L12 Fe₃Ge by DFT (r2SCAN) => crystallographic density Dx 8.11 g cm⁻³, ΔE vs. competing phases -17 meV/atom, cohesion energy 4.54 eV per atom, N(EF) 0.35 per eV per atom
K₂Fe₂O(BO₃)₂ (P321) by r²SCAN+U+rVV10 => net magnetic moment μ 0.00 μB per atom
molybdenum manganese boride (Mo₂MnB₄) (Immm), (112) slab by DFT (r2SCAN) => vacuum work function 4.75 eV
Cu2Ge3O8 (C2/m) by a test of r²SCAN+U's magnetic order (no splitting calculated) (remark: not an altermagnet) => mean AM spin splitting at the HSE06 level 0.000 eV
ThFeCH (P4₂/mmc) by DFT (r2SCAN) => maximum local moment m_max 2.20 Bohr magnetons, saturation magnetisation μ_0M_s 0.00 T, abs(P(EF)) 0.00 %, FM stabilisation energy against the most favourable competing order -288 meV per magnetic atom
silver copper oxide (Ag₃Cu₄O₈) (C2/m), double counting: following, bands: r2scan, kelvin: 600 by r²SCAN+DMFT at 600 K => proportion of states on the magnetic ions at the poorer edge of the DMFT band gap, defined as 0 if the gap is absent or set by a broad band 0.00 %
manganese iron gallium nitride (Mn₂Fe₅GaN₈) (Cm), (112) slab by DFT (r2SCAN) => surface energy 1.56 J/m2
calcium palladium oxide (Ca₂Pd₂O₅) (R3̄m) by DFT (r2SCAN) => mean atomic volume 13.7 Å3/atom